First-principles data

| formula | symmetry | system | method | result |
|---|---|---|---|---|
| LaCdAl | C2/m | - | DFT-r2SCAN | volume 25.7 Å^3/atom |
| matlockite-type BaBrF | P4/nmm, No. 129 | - | DFT-HSE06 | lattice thermal conductivity κa at room temperature (Boltzmann transport, HSE06 hybrid functional) 1.97 W/(m·K); lattice thermal conductivity along the b axis at room temperature from the Boltzmann transport equation with HSE06 1.97 W/(m·K); c-axis lattice thermal conductivity at room temperature from the Boltzmann transport equation with HSE06 1.23 W/(m·K); mean free path above which phonons carry half of the heat at room temperature (Boltzmann transport, HSE06) 8.9 nm; isotopically pure mean κL at room temperature (HSE06, BTE) 1.73 W/(m·K); 4-phonon scattering normalised by total scattering for heat-transporting modes at room temperature (phonon Boltzmann equation, HSE06 hybrid DFT) 15.9 % |
| GaInZnO4 | R3m, No. 160 | temperature: 300, mass of: In, mass: 52.0 | Boltzmann equation in r2SCAN, with In's mass set to 52 | orientation-averaged phonon thermal conductivity at room temperature from the Boltzmann transport equation using r²SCAN and a modified mass for one element 20.58 W/(m·K); largest principal value of the r2SCAN BTE lattice thermal conductivity tensor at room temperature with the mass of one element artificially altered 23.88 W/(m·K); lowest directional κL at room temperature (r2SCAN, phonon BTE, mass of one element altered) 13.99 W/(m·K); κL,max/κL,min at room temperature (r²SCAN, BTE, mass of one element modified) 1.71; isotopically pure average lattice thermal conductivity at room temperature (r2SCAN, BTE, one element's mass changed) 21.05 W/(m·K); average frequency-normalised phonon broadening at room temperature from Boltzmann transport in r2SCAN with a modified mass for one element 1.27 % |
| CaZn2F6 | C2/m | - | DFT-r2SCAN | magnetic moment 0.00 μB per atom |
| Sc3SbTe3 | Pm-3m, No. 221 | - | DFT-r2SCAN | magnetic moment 0.00 μB per atom |
| AgDySi | P-62m, No. 189 | - | DFT-r2SCAN | light transmittance τv of a layer of thickness 200 nm under daylight illumination 0.00 %; Q_LSP (−ε′/ε″) at 555 nm 0.00; optical reflectance for 555 nm light 46 %; reflectance contrast between polarisations at 555 nm 5 points |
| In7Ca | Fm-3m, No. 225 | - | linear response in r2SCAN | electron-phonon mass enhancement parameter λ 1.13 |
| La5Ni6In11 | Cmmm | - | DFT-r2SCAN | line resistivity at 8 nm linewidth and 300 K (square cross-section, r2SCAN with any spin-orbit coupling correction) 39.3 μΩ·cm; Drude relaxation time at room temperature 21.1 fs; phonon-limited resistivity at 77 K from the Ziman formula (r2SCAN, including any spin-orbit correction) 11.18 μΩ·cm; intraband plasma energy at the r2SCAN level 2.02 eV; d ln ρe-ph/dT at room temperature (r2SCAN, SOC-corrected where applicable) 0.348 % per K; r2SCAN electrical resistivity anisotropy ratio (max/min, including any SOC correction) 5.99 |
| ScGaS3 | Cmc21 | temperature: 900, carriers: electrons, doping: 19 | DFT-r2SCAN | AMSET n-type PF_best/PF_worst at 900 K and the optimal doping for the best axis 70.9; maximum n-type thermoelectric figure of merit at 900 K for an assumed κL 0.55; conduction-band deformation potential 0.8 eV; AMSET input high-frequency relative permittivity 6.0 |
| Mg2CoTa2O8 | C2/c | - | r2SCAN+U | mass density 6.87 g/cm^3; formation energy ΔEcp relative to the most competing phases 17 meV atom⁻¹ |
| wurtzite-derived MoZn3N4 | - | - | DFT-r2SCAN | formation energy -0.36 eV/atom |
| NiMo12Si3 | Fm-3, No. 202 | - | DFT-r2SCAN | magnetic moment 0.00 μB per atom |
| SnAg2Ba2 | C2/c, No. 15 | (010) face | r2SCAN+rVV10 | surface energy 0.72 J/m^2 |
| V2CuO6 | P-1, No. 2 | - | r2SCAN+U | r2SCAN+U BTE phonon MFP at 50% thermal conductivity accumulation at room temperature 6.0 nm; four-phonon scattering fraction for heat-carrying modes at room temperature from the Boltzmann transport equation with r2SCAN+U 15.8 % |
| NbVInC | P63mc | wavelength: 633, thickness: 10 | DFT-PBEsol | spectrally averaged (400–700 nm) volume-normalised absorption of a small nanosphere in water 11.0 μm² per μm³; spectrally averaged (700–1350 nm) volume-normalised absorption of a small nanosphere in water 5.1 μm² per μm³; imaginary part of the interband dielectric function averaged over 800–2500 nm 26.8 |
| PtNa2O2 | Immm, No. 71 | - | strained cells' levels (r2SCAN, without spin-orbit coupling) | valence-band deformation potential 1.8 eV |